Task: estimate the DFT (PBEsol) result for monoclinic Mg₃Zn₃S₂TeSe₃ [Cm, #8].
Answer: conduction-band effective mass 0.15 m0

Q: What does GFN1-xTB (tight binding) give for tetragonal B₇N₄P₃ [I-4m2, #119] (remark: doubtful)?
A: The conduction-band effective mass is 2.03 m0.

Q: What does GFN1-xTB (tight binding) give for AlB3N3P [Cm]?
A: The conduction-band effective mass is 1.06 m0.

Q: What does r2SCAN+D4 give for tetragonal Ag₂ZnCl₄ [I-4, #82]?
A: The conduction-band effective mass is 0.37 m0.

Task: estimate the r2SCAN+rVV10 result for Y2SeO5 [Aem2].
Answer: conduction-band effective mass 1.77 m0

Task: estimate the vdW-DF2 result for orthorhombic Ga₄CO₄ [Cmc2₁, #36].
Answer: conduction-band effective mass 0.23 m0

Q: What does rev-vdW-DF2 give for tetragonal TiGeO₄ [I-4m2, #119] (-2.4% (001) biaxial strain) (remark: doubtful)?
A: The conduction-band effective mass is 1.06 m0.

Q: What does r2SCAN-L give for cubic TiAuGa [F-43m, #216]?
A: The conduction-band effective mass is 0.79 m0.

Q: What does optB86b-vdW give for trigonal ZrTiSn₂C₄ [P3m1, #156]?
A: The conduction-band effective mass is 0.49 m0.

Task: estimate the r2SCAN+rVV10 result for trigonal TePI [P3m1, #156] (remark: doubtful).
Answer: conduction-band effective mass 0.23 m0

Task: estimate the DFT (r2SCAN) result for monoclinic MgZn₃O₂S₂ [C2, #5].
Answer: conduction-band effective mass 0.22 m0

Q: What does DFT (PBEsol) give for tetragonal Cu₂CdSiSe₄ [I-42m, #121]?
A: The conduction-band effective mass is 0.05 m0.

Task: estimate the DFT (PBEsol) result for orthorhombic Ca₂ThS₄ [Cmmm, #65].
Answer: conduction-band effective mass 0.61 m0

Task: estimate the DFT (r2SCAN) result for trigonal BaInSnH [P3m1, #156].
Answer: conduction-band effective mass 0.05 m0

Q: What does r2SCAN+D3(BJ)-ATM give for tetragonal MgSc₂Se₄ [I-42m, #121]?
A: The conduction-band effective mass is 1.31 m0.

Task: estimate the WC result for monoclinic YNbO₄ [P2/c, #13].
Answer: conduction-band effective mass 1.86 m0

Task: estimate the DFT (PBEsol) result for RbAgI2O6 [Pm].
Answer: conduction-band effective mass 0.43 m0

Q: What does mBJ give for rhombohedral MgZnC₂N₄ [R-3m, #166] (1:1 superlattice)?
A: The conduction-band effective mass is 0.92 m0.

Q: What does rev-vdW-DF2 give for GeGaAsS [P3m1] (remark: doubtful)?
A: The conduction-band effective mass is 0.18 m0.

Task: estimate the DFT (PBEsol) result for SrCaMgSe3 [C2/c] (remark: doubtful).
Answer: conduction-band effective mass 0.39 m0

Task: estimate the DFT (r2SCAN) result for rhombohedral Cs₃NbSeTe₃ [R3m, #160].
Answer: conduction-band effective mass 1.07 m0

Q: What does rSCAN give for monoclinic Pt₂Si₂S₃O₃ [Cm, #8]?
A: The conduction-band effective mass is 0.81 m0.

Task: estimate the DFT (PBEsol) result for tetragonal CuAgB₂S₄ [I-4, #82].
Answer: conduction-band effective mass 0.57 m0

Task: estimate the r2SCAN+D3(BJ) result for Hf2PtS4Se2 [P3m1].
Answer: conduction-band effective mass 0.54 m0

Task: estimate the DFT (PBEsol) result for orthorhombic K₂Cu₂SSe [Amm2, #38].
Answer: conduction-band effective mass 0.34 m0

Q: What does GAM give for hexagonal LaTlO₃ [P6₃/mmc, #194]?
A: The conduction-band effective mass is 0.39 m0.

Task: estimate the SG4 result for hexagonal FrScSe₂ [P6₃/mmc, #194].
Answer: conduction-band effective mass 0.50 m0

Task: estimate the MGGAC result for CsKNa2Te2 [P4mm].
Answer: conduction-band effective mass 0.30 m0

Q: What does r2SCAN+SOC give for tetragonal AgScSiSe₄ [I-4, #82]?
A: The conduction-band effective mass is 0.79 m0.

Task: estimate the mBJ result for orthorhombic CaO₃ [Aea2, #41].
Answer: conduction-band effective mass 1.66 m0

Q: What does DFT (r2SCAN) give for monoclinic Fr₂PI₃Br₂ [Cm, #8] (remark: doubtful)?
A: The conduction-band effective mass is 0.66 m0.

Q: What does DFT (PBEsol) give for K2MgBr2I2 [I4/mmm]?
A: The conduction-band effective mass is 0.37 m0.